First-principles data

Compound  Symmetry  Case  Functional  Remark  Conduction-band effective mass [m₀]  measured
strontium indium sulfide  No. 97  -  LDA  -  0.25  -
Ge₂S₂Se₈Sn₃  No. 156  -  r2SCAN+D3(BJ)  doubtful: the gap is so narrow that the bands may be inverted  0.66  -
Al₃As₄In₂Sb  No. 44  with the lattice vectors of Ga₂Al₃As₄Sb  TASK  -  0.26  -
As2S2Se  R-3m  +0.75% biaxial strain in the (0001) plane  SOGGA  -  0.17  -
FeKSe₂  No. 15  (001) in-plane biaxial strain of +1.5%  r²SCAN  -  3.26  -
Bi₄Cl₄S₂SeTe  No. 8  -  GLLB-SC  -  0.54  -
C₆H₁₂S₂  No. 2  -  rVV10  doubtful  4.99  -
AgScSe₂  No. 156  -  MGGAC  -  0.87  -
SrAg2GeS3Se  P21  -  PBEsol+D3  -  0.22  -
yttrium oxybromide  No. 166  with the lattice vectors of YOCl  rev-vdW-DF2  -  1.25  -
Cl₆RbTa  No. 12  -  rSCAN  doubtful  1.83  -
C₅H₆N₂O₅  No. 2  -  rVV10  doubtful  6.21  -
Sc2SeO5  Aem2  -  r2SCAN+D3(BJ)  -  1.47  -
C7H5BrSe2  P21  -  r²SCAN  -  2.38  -
HKSe  No. 11  -  HSE  doubtful: it relaxed to a cell whose proportions differ from the given one's by over 8%  0.35  -
AuS₂Sc  No. 166  -  r²SCAN  -  0.68  -
Al₇As₂PSb₄  No. 160  at 4 GPa  r2SCAN+D4  -  0.35  -
HfSe₁₂Zr₃  No. 8  uniaxially strained by +3% along [010], zero transverse strain  r2SCAN+D3(BJ)  -  0.43  -
O₆Sc₂Sr₃  No. 139  sheared by +4.5% between the [100] and [001] axes  r2SCAN+rVV10  -  1.30  -
K2TiWN4  I-4  -  GGA-PBEsol  -  0.74  -
C₄Si₃  No. 12  sheared by +4.5% between the [100] and [010] axes  r²SCAN  -  0.38  -
C₁₂H₄F₄Cl₂O₂  No. 2  -  LDA  doubtful  2.59  -
Pb₅Se₇Sn₂  No. 71  ordered, space group Immm, 43% unlike pairs  BLYP  doubtful: the gap is so narrow that the bands may be inverted  0.11  -
CdF₆MgRb₂  No. 225  (001) in-plane biaxial strain of -1%  HLE16  -  0.81  -
gamma-Si3N4  Fd-3m  +1.6% uniaxial strain along [110]  GFN1-xTB (tight binding)  -  0.99  Si3N4 (amorphous): electron mass = 0.5 m_e (film, approximate value)
Ge₂N₈SiSn₃  No. 160  -  HSE  -  0.24  -
manganese dicyanamide  No. 136  -  GGA-PBEsol  not the ground state  1.39  -
C₉H₅N  No. 2  -  HISS  -  1.82  -
ClFNa  No. 139  -  GGA-PBEsol  -  0.89  -
AgCsF₆Ge  No. 149  -  r²SCAN  -  0.63  -
MgMoN2  P63/mmc  +1% uniaxial strain along [11-20], other dimensions held  GLLB-SC  -  0.57  -
Mg₂MoO₅  No. 63  at 15 GPa  GLLB-SC  -  1.53  -